Within transition-state theory on HSE06-D3(BJ)//r2SCAN+rVV10, the reaction O-H* + Hf(NMe2)4 → O-Hf(NMe2)3* + HNMe2 (Hf(NMe2)4 = tetrakis(dimethylamido)hafnium) at a full inhibitor layer of pyrrole (bound by pyrrole + OH* → C4H4N* + H2O; 3.3 per nm²), less one molecule per cell, on a-HfO$_{2}$ (6.7 OH/nm²) (1.19 nm² periodic slab, gas held at 10 Pa) (remark: not checked against measurements; one patch of a glass that a learned potential made; the top may be a constrained point on the way into the layer; with estimated vibrations) is found to have a log10 of the net rate per site in s⁻¹, ignoring competing reactions (150 °C) of 4.0, a log10 of the net rate per site in s⁻¹, ignoring competing reactions (250 °C) of 3.0 and a log10 of the net rate per site in s⁻¹, ignoring competing reactions (350 °C) of 1.6.
The reaction Ru(EtCp)2 → C14H17Ru* + H* (by C-H scission; Ru(EtCp)2 = bis(ethylcyclopentadienyl)ruthenium) at a full inhibitor layer of (3-aminopropyl)triethoxysilane (bound by APTES → SiC9H22NO3* + ½ H2; 1.3 per nm²), less one molecule per cell, on bare Ru(0001) surface (1.57 nm² periodic slab, gas held at 10 Pa) was studied in transition-state theory on optB88-vdW//r2SCAN+rVV10 (remark: not checked against measurements; a higher saddle may lie on the way; assumes that the H is carried off; with estimated vibrations), where its log10 of the net rate per site in s⁻¹, ignoring competing reactions (150 °C) equals 4.2, its log10 of the net rate per site in s⁻¹, ignoring competing reactions (250 °C) equals 4.1 and its log10 of the net rate per site in s⁻¹, ignoring competing reactions (350 °C) equals 4.1.
Within transition-state theory on optB88-vdW//r2SCAN+rVV10, the reaction O-H* + MoO2Cl2 → O-MoO2Cl* + HCl at a full inhibitor layer of pinacolborane (bound by HBpin + H* → BC6H12O2* + H2; 2.7 per nm²) on a-Al$_{2}$O$_{3}$ (7.2 OH/nm²) (1.11 nm² periodic slab, gas held at 10 Pa) (remark: not checked against measurements; from a constrained structure, not a true saddle; one patch of a glass that a learned potential made; the slab has a lower form; with estimated vibrations) is found to have a log10 of the net rate per site in s⁻¹, ignoring competing reactions (250 °C) of -4.5, a log10 of the net rate per site in s⁻¹, ignoring competing reactions (400 °C) of -3.7 and a log10 of the net rate per site in s⁻¹, ignoring competing reactions (550 °C) of -3.2.
Within transition-state theory on r2SCAN+rVV10, the reaction [C6H5N]H* + WOCl4 → [C6H5N]WOCl3* + HCl at a full inhibitor layer of aniline (bound by aniline → C6H6N* + ½ H2; 4.5 per nm²), less one molecule per cell, on clean TiN(100) (1.78 nm² periodic slab, gas held at 10 Pa) (remark: not checked against measurements; an upper limit; with estimated vibrations) is found to have a log10 of the net rate per site in s⁻¹, ignoring competing reactions (250 °C) of 4.1, a log10 of the net rate per site in s⁻¹, ignoring competing reactions (400 °C) of 4.0 and a log10 of the net rate per site in s⁻¹, ignoring competing reactions (550 °C) of 4.0.
The reaction Hf(NEtMe)4 → C12H31HfN4* + H* (by C-H scission; Hf(NEtMe)4 = tetrakis(ethylmethylamido)hafnium) on bare WC(0001), ending in W (0.88 nm² cell, gas at 10 Pa) was studied in transition-state theory on optB88-vdW//r2SCAN+rVV10 (remark: r2SCAN+rVV10 missed its lab check on sticking probabilities; a lower, reacted state exists; crowded by its periodic images), where its log10 of the net rate per site in s⁻¹, ignoring competing reactions (150 °C) equals 4.1, its log10 of the net rate per site in s⁻¹, ignoring competing reactions (250 °C) equals 4.1, its log10 of the net rate per site in s⁻¹, ignoring competing reactions (350 °C) equals 4.0 and its log10 of the net rate per site in s⁻¹, ignoring competing reactions (450 °C) equals 4.0.
Within transition-state theory on r2SCAN+rVV10, the reaction HfCp(NMe2)3 → C11H22HfN3* + H* (by C-H scission; HfCp(NMe2)3 = (cyclopentadienyl)tris(dimethylamido)hafnium) at a full inhibitor layer of butanoic acid (bound by nPrCOOH → C4H7O2* + ½ H2; 6.1 per nm²), less one molecule per cell, on bare Cu(111) surface (1.48 nm² periodic slab, gas held at 10 Pa) (remark: not checked against measurements; a higher saddle may lie on the way; a product has no bond to the surface, and might desorb; an unconfirmed saddle; assumes that the H is carried off; the inhibitors move aside, over an unknown barrier; with estimated vibrations) is found to have a log10 of the net rate per site in s⁻¹, ignoring competing reactions (150 °C) of -26.7, a log10 of the net rate per site in s⁻¹, ignoring competing reactions (250 °C) of -22.1 and a log10 of the net rate per site in s⁻¹, ignoring competing reactions (350 °C) of -18.9.
The reaction [C2H6N]* + WF6 → F* + [C2H6N]WF5 at a full inhibitor layer of bis(dimethylamino)dimethylsilane (bound by SiMe2(NMe2)2 → SiC4H12N* + C2H6N*; 1.3 per nm²) on bare W(110) surface (1.48 nm² periodic slab, gas held at 10 Pa) was studied in transition-state theory on rev-vdW-DF2//r2SCAN+rVV10 (remark: not checked against measurements; a lower path may exist; an unconfirmed saddle; other bonds change too; with estimated vibrations), where its log10 of the net rate per site in s⁻¹, ignoring competing reactions (250 °C) equals 1.2, its log10 of the net rate per site in s⁻¹, ignoring competing reactions (400 °C) equals 0.8 and its log10 of the net rate per site in s⁻¹, ignoring competing reactions (550 °C) equals 0.5.
The reaction MoCl5 → MoCl4* + Cl* at a full inhibitor layer of butyltrihydroxysilane (bound by Si(nBu)(OH)3 → SiC4H11O3* + ½ H2; 5.2 per nm²) on bare Mo(110) (1.54 nm² cell, gas at 10 Pa) was studied in transition-state theory on optB88-vdW//r2SCAN+rVV10 (remark: not checked against measurements; each molecule is taken to wait as the bound ion; from a constrained structure, not a true saddle; includes a rearrangement of the surface; other bonds change too; the adsorbed precursor is ionized, so this holds only at about one per cell; the inhibitors move aside, over an unknown barrier; the product can fall back, so it assumes a further step that takes 1 s; the reference layer relaxed to a lower form; the top may be a constrained point on the way into the layer; with estimated vibrations), where its log10 of the net rate per site in s⁻¹, ignoring competing reactions (250 °C) equals -23.0, its log10 of the net rate per site in s⁻¹, ignoring competing reactions (400 °C) equals -19.7 and its log10 of the net rate per site in s⁻¹, ignoring competing reactions (550 °C) equals -18.7.
Within transition-state theory on r2SCAN+rVV10, the reaction N-H* + Ru(EtCp)(dmpd) → N-Ru(dmpd)* + EtCpH (Ru(EtCp)(dmpd) = (2,4-dimethylpentadienyl)(ethylcyclopentadienyl)ruthenium) at a full inhibitor layer of acetic acid (bound by AcOH + NH2* → C2H3O2* + NH3; 4.3 per nm²) on amorphous Si3N4 with 4.3 NH2 and 4.3 NH per nm² (1.16 nm² cell, gas at 10 Pa) (remark: not checked against measurements; a spectator ligand has slipped on or left its metal; its edge-sharing tetrahedra may be unusually reactive; one patch of a glass that a learned potential made; the slab has a lower form; with estimated vibrations) is found to have a log10 of the net rate per site in s⁻¹, ignoring competing reactions (150 °C) of -32.6 and a log10 of the net rate per site in s⁻¹, ignoring competing reactions (250 °C) of -26.7.
The reaction O-H* + TiCl4 → O-TiCl3* + HCl at a full inhibitor layer of acetylacetone (enol) (bound by Hacac + OH* → C5H7O2* + H2O; 2.0 per nm²), less one molecule per cell, on a-TiO$_{2}$ (4.1 OH/nm²) (1.46 nm² periodic slab, gas held at 10 Pa) was studied in transition-state theory on HSE06-D3(BJ)//r2SCAN+rVV10 (remark: not checked against measurements; one patch of a glass that a learned potential made; with estimated vibrations), where its log10 of the net rate per site in s⁻¹, ignoring competing reactions (150 °C) equals 4.3, its log10 of the net rate per site in s⁻¹, ignoring competing reactions (250 °C) equals 4.2 and its log10 of the net rate per site in s⁻¹, ignoring competing reactions (350 °C) equals 4.2.
Within transition-state theory on r2SCAN+rVV10, the reaction CCTBA → Co2(CO)5(C6H10)* + CO (CCTBA = dicobalt hexacarbonyl tert-butylacetylene) on methylated amorphous SiO$_{2}$ as a model for SiOCH, with 2.8 Si–CH$_{3}$ nm⁻² and 1.4 OH nm⁻² (1.45 nm² periodic slab, gas held at 10 Pa) (remark: this method missed its lab check on sticking probabilities; from a constrained structure, not a true saddle; one patch of a glass that a learned potential made; the slab may have a lower form; with estimated vibrations) is found to have a log10 of the net rate per site in s⁻¹, ignoring competing reactions (150 °C) of -14.9, a log10 of the net rate per site in s⁻¹, ignoring competing reactions (250 °C) of -12.7, a log10 of the net rate per site in s⁻¹, ignoring competing reactions (350 °C) of -11.1 and a log10 of the net rate per site in s⁻¹, ignoring competing reactions (450 °C) of -10.0.
The reaction Ge-H* + MoOCl4 → Ge-MoOCl3* + HCl on Si$_{0.5}$Ge$_{0.5}$(100) with OH on each dimer's Si and H on its Ge, on alternate sides of the row (1.22 nm² periodic slab, gas held at 10 Pa) was studied in transition-state theory on r2SCAN+rVV10 (remark: this method missed its lab check on sticking probabilities; an electron probably moves on adsorption; one random arrangement of the alloy; with estimated vibrations), where its log10 of the net rate per site in s⁻¹, ignoring competing reactions (150 °C) equals 1.1, its log10 of the net rate per site in s⁻¹, ignoring competing reactions (250 °C) equals 3.3, its log10 of the net rate per site in s⁻¹, ignoring competing reactions (350 °C) equals 4.0 and its log10 of the net rate per site in s⁻¹, ignoring competing reactions (450 °C) equals 4.0.